DFT results

Calculations on TcCsH₂Br₈ in #2 with r2SCAN+rVV10 yield an electron mass 3° off the a-axis of 0.79 m₀, an electron effective mass along a direction 17° from the reciprocal axis c* of 10 m₀ and an electron effective mass at 17° from the normal to the ac plane of 29 m₀.
Calculations on Na2VO(SO4)2 in P212121 with r2SCAN+U yield an electron effective mass along the a axis of 5.2 m₀.
Calculations on Tl2CdBr4 in Pbam with r2SCAN+rVV10 yield an effective electron mass in the c direction of 0.33 m₀, an electron effective mass along the a axis of 1.3 m₀ and a conduction-band effective mass along b of 3.1 m₀.
With r2SCAN meta-GGA, we obtain for Hg₉As₄O₁₆ in #161 a conduction-band effective mass parallel to the ab plane of 1.8 m₀ and an effective electron mass in the c direction of 0.66 m₀.
With r2SCAN meta-GGA, we obtain for the cesium plutonium oxide Cs₅PuO₆ in #12 a conduction-band effective mass along b of 20 m₀, an effective electron mass at 15° to the a* axis of 21 m₀ and an electron effective mass at 15° from the c axis of 31 m₀.
With r2SCAN+rVV10, we obtain for ordered BaTe₀.₂₅Se₀.₂₅S₀.₅ in #10 a conduction-band effective mass along b of 0.43 m₀, an effective electron mass at 2° to the a* axis of 0.44 m₀ and an electron effective mass at 2° from the c axis of 0.45 m₀.
With r2SCAN+rVV10, we obtain for S₂Cl₂ in #43 an effective electron mass in the c direction of 2.7 m₀, a conduction-band effective mass along b of 3.3 m₀ and an electron effective mass along the a axis of 7.1 m₀.
Calculations on KW2O5(AsO4) in P212121 with r2SCAN meta-GGA yield an electron effective mass along the a axis of 0.65 m₀, an effective electron mass in the c direction of 13 m₀ and a conduction-band effective mass along b of 40 m₀.
Calculations on the francium thallium bromide FrTl₃Br₈ in #164 with r2SCAN+rVV10 yield a conduction-band effective mass parallel to the ab plane of 0.29 m₀ and an effective electron mass in the c direction of 2.4 m₀.
With r2SCAN+U+rVV10, we obtain for the silver iron chloride AgFeCl₅ in #15 an effective electron mass in the c direction of 0.31 m₀ and an electron effective mass perpendicular to the bc plane of 0.67 m₀.
With r2SCAN+U, we obtain for V₂O₃F₃ in #1 an electron effective mass along the a axis of 1.0 m₀.
Calculations on C32H26N2O2S4 in P-1 with r2SCAN+rVV10 yield an electron effective mass at 7° from the c axis of 3.2 m₀, an effective electron mass along a direction 2° from [010] of 11 m₀ and an effective electron mass at 7° to the a* axis of 36 m₀.
Calculations on Hg₂SiSe₄ in #82 with r2SCAN+rVV10 yield a conduction-band effective mass parallel to the ab plane of 0.14 m₀ and an effective electron mass in the c direction of 0.18 m₀.
Calculations on MnZrF₆·5H₂O in #5 with r2SCAN+U+rVV10 yield a conduction-band effective mass along b of 6.9 m₀.
With r2SCAN+rVV10, we obtain for the sodium strontium aluminum arsenide NaSr₂AlAs₃ in #12 an electron effective mass along the a axis of 0.17 m₀ and a conduction-band effective mass along b of 0.84 m₀.
With r2SCAN+rVV10, we obtain for La3AgSnSe7 in P63 a conduction-band effective mass parallel to the ab plane of 1.3 m₀ and an effective electron mass in the c direction of 0.55 m₀.